| Formula | Symmetry | Functional | Stiffness coefficient c44 [GPa] | Stiffness coefficient c55 [GPa] | Stiffness coefficient c66 [GPa] |
|---|---|---|---|---|---|
| orthorhombic Ga4NiCa | Cmcm, orthorhombic | r2SCAN | 45.9 | 62.4 | 44.7 |